| compound | symmetry | system | functional | remark | result |
|---|---|---|---|---|---|
| trigonal Al1 Ga1 In1 P3 | P3m1, #156 | +2% biaxial strain parallel to (0001), zero out-of-plane strain | DFT-PBE | - | mh* (harmonic average over directions) 0.223 m_0 |
| tetragonal Ag1 Rb1 S1 | P4/nmm, #129 | - | DFT-PBEsol | doubtful | mh* (harmonic average over directions) 0.848 m_0 |
| InAlN2 | P3m1 | -0.5% biaxial strain in the (0001) plane | LAK | - | mh* (harmonic average over directions) 0.553 m_0; strain energy 0.850 meV atom⁻¹; avg. in-plane stress (+ = tension) -1.718 GPa |
| monoclinic ordered In0.25Ga0.5Al0.25As | Pm, #6 | +2.4% [010] uniaxial strain | DFT-PBEsol | - | mh* (harmonic average over directions) 0.075 m_0; strain energy 3.953 meV atom⁻¹; uniaxial stress (+ tensile, − compressive) 2.219 GPa |
| beta-NaS | P63/mmc | - | DFT-PBE | - | mh* (harmonic average over directions) 0.944 m_0 |
| tetragonal ordered Hf0.75Zr0.25O2 | I-42m, #121 | - | DFT-PBEsol | doubtful | mh* (harmonic average over directions) 1.201 m_0 |
| Cd2MgS2Se | Imm2 | - | DFT-PBEsol | - | mh* (harmonic average over directions) 0.352 m_0 |
| monoclinic ordered In0.125Ga0.625Al0.25N | Cm, #8 | - | PBE+D4 | - | mh* (harmonic average over directions) 0.574 m_0 |